DFT results

Crystal, Case, Method, Remark, Result
clean W(110), "reaction Hf(NO3)4 → HfN4O12* (with its ring open) at a full inhibitor layer of aniline (bound by aniline → C6H6N* + ½ H2; 2.7 per nm²), 1.48 nm² cell, gas at 10 Pa", transition-state theory on r²SCAN+rVV10, "not checked against measurements; from a constrained structure, not a true saddle; the adsorbed precursor is ionized, so this holds only at about one per cell; the inhibitors move aside, over an unknown barrier; with estimated vibrations", "log10 of the net turnover frequency in s⁻¹ at 150 °C, neglecting competing reactions 4.1; log10 of the net turnover frequency in s⁻¹ at 250 °C, neglecting competing reactions 4.0; log10 of the net turnover frequency in s⁻¹ at 350 °C, neglecting competing reactions 4.0"
pristine TiN(100), "reaction [C4H9S]* + Ru(cymene)(chd) → [C4H9S]Ru(cymene)* + chd (Ru(cymene)(chd) = (1,3-cyclohexadiene)(p-cymene)ruthenium) at a full inhibitor layer of butanethiol (bound by BuSH → C4H9S* + ½ H2; 5.6 per nm²), 1.78 nm² cell", optB88-vdW//r²SCAN+rVV10, "not checked against measurements; from a constrained structure, not a true saddle; its electronic state is in doubt; the reference layer relaxed to a lower form", "transition-state energy relative to the separated reactants 5.95 eV; E_TS − E_IS, with the adsorbed state as initial state (IS) 6.71 eV"
a-HfO2 (6.7 OH/nm²), "tetraisopropoxohafnium adsorbed on a full inhibitor layer of (dimethylamino)trimethylsilane (bound by SiMe3(NMe2) + H* → SiC3H9* + C2H7N; 2.5 per nm²), 1.19 nm² cell, gas at 10 Pa", transition-state theory on r²SCAN+rVV10, not checked against measurements; crowded by its periodic images; one patch of a glass that a learned potential made; with estimated vibrations, "log10 of the equilibrium fractional coverage by the intact molecule at 250 °C, ignoring reactions -6.7"
clean Cu(111), "TiBr4 adsorbed on a full inhibitor layer of butanethiol (bound by BuSH → C4H9S* + ½ H2; 6.1 per nm²), less one molecule per cell,, 1.48 nm² cell", transition-state theory on optB88-vdW//r²SCAN+rVV10, not checked against measurements; with estimated vibrations, Arrhenius activation energy of molecular desorption at 400 °C 0.82 eV; log10 of the rate coefficient for molecular desorption in s⁻¹ at 250 °C 8.8; log10 of the rate coefficient for molecular desorption in s⁻¹ at 400 °C 10.6; log10 of the rate coefficient for molecular desorption in s⁻¹ at 550 °C 11.7
bare Ru(0001), "H2 adsorbed on a full inhibitor layer of 1-hexyne (bound by BuCCH → C6H9* + ½ H2; 6.3 per nm²), 1.57 nm² cell", rev-vdW-DF2//r²SCAN+rVV10, r2SCAN+rVV10 missed its lab check on layers' densities and losses, molecular adsorption energy (negative if bound) -0.05 eV
a-TiO2 (4.1 OH/nm²) bearing O-MoOCl3* from O-H* + MoOCl4 → O-MoOCl3* + HCl, "reaction MoOCl3* + H2 → MoHCl3(OH)*, 1.46 nm² cell, gas at 10 Pa", transition-state theory on HSE06-D3(BJ)//r²SCAN+rVV10, "not checked against measurements; one patch of a glass that a learned potential made; the product can fall back, so it assumes a further step that takes 1 s; with estimated vibrations", "log10 of the net turnover frequency in s⁻¹ at 150 °C, neglecting competing reactions -17.5; log10 of the net turnover frequency in s⁻¹ at 250 °C, neglecting competing reactions -15.6; log10 of the net turnover frequency in s⁻¹ at 350 °C, neglecting competing reactions -14.7; log10 of the net turnover frequency in s⁻¹ at 450 °C, neglecting competing reactions -14.1"
"bare Cu(111) versus amorphous Si2N2O with 1.7 NH2, 3.4 OH and 3.4 NH per nm²", "initial uptake of tetrakis(tert-butoxo)hafnium with no inhibitor, precursor at 10 Pa", transition-state theory on optB88-vdW//r²SCAN+rVV10 (no better than guessing on published processes), "r2SCAN+rVV10 missed its lab check on sticking probabilities; first steps on ideal surfaces, not a film's selectivity; one patch of a glass that a learned potential made; the slab has a lower form; this approach missed its lab check on selectivity", log10 of the uptake rate ratio of Cu(111) to Si2N2O at 150 °C -0.5
amorphous SiO2 with 4.1 OH per nm², "reaction O-H* + HfCp(NMe2)3 → O-Hf(C5H5)(NMe2)2* + HNMe2 (HfCp(NMe2)3 = (cyclopentadienyl)tris(dimethylamido)hafnium) at a full inhibitor layer of CF3COOH (bound by CF3COOH + OH* → C2O2F3* + H2O; 3.4 per nm²), less one molecule per cell,, 1.45 nm² cell", rev-vdW-DF2//r²SCAN+rVV10, not checked against measurements; one patch of a glass that a learned potential made; the slab has a lower form, "transition-state energy relative to the separated reactants -0.64 eV; inhibitor-induced shift in transition-state energy (inhibited minus uninhibited surface, each at its best site) 0.82 eV; adsorbed-product state energy with respect to the isolated reactants -0.92 eV; reaction energy from the separated reactants to the separated products -0.75 eV"